PET-OMat-S+D3(BJ) (machine-learned potential) predicts that Be2SnSiP4 [I-4] has a lowest optical phonon frequency at Γ (imaginary shown as negative) of 131.5 cm^-1.
SevenNet-0+D3(BJ) (machine-learned potential) predicts that KSnFI2 [P2_1/m] (remark: doubtful: it relaxed to a cell whose proportions differ from the given one's by over 8%; without LO-TO splitting) has a top zone-centre optical mode of 350 cm^-1.
r²SCAN+D3(BJ)-ATM+SOC predicts that a (10-10)-oriented surface of La3AuGa3Ge2 (lanthanum gold gallium germanide) [P-62m] (6.3 Å film) has a DOS near E_F (about ±0.2 eV) of 0.331 states/eV per atom.
r²SCAN+rVV10 gives In on the Si site in Y4SiAsS2 [P2/m] (1 in 4) a ΔE_sub of 1.70 eV.
SevenNet-l3i5+D3(BJ) (machine-learned potential) gives Ti on the Zr site in Zr2Br5Cl [Amm2] (1 in 8) a ΔE_sub of 0.43 eV.
DFT (r2SCAN) predicts that the (100) surface of NiAlNO [P4/nmm] (7.1 Å film) has a surface energy of 0.96 J m-2.
HISS predicts that the (110) surface of MgLaCuZn [F-43m] (9.7 Å film) has a work function φ of 2.99 eV.
SevenNet-l3i5 (machine-learned potential) gives intermetallic Hf2Mn3Ga [P6_3/mmc] an elastic constant C44 of 16.84 GPa, a Voigt-Reuss-Hill Poisson ratio ν_VRH of 0.410, a longitudinal sound velocity v_l (polycrystalline) of 4.221 km s⁻¹, a polycrystalline shear wave velocity of 1.649 km s⁻¹ and a Debye temperature (elastic) of 227.1 K.